Calculated properties

At the HSE06 on r²SCAN geometries level, a Zn atom (bonded to 4 O at 1.89 to 2.15 Å) in a-InGaZnO₄ obtained at a quenching rate of 270 K ps⁻¹ (quenched sample no. 6, free of defects) (remark: such values missed their lab check; a learned potential made the glass) shows a quadrupole coupling C_Q of ⁶⁷Zn of -30.8 MHz.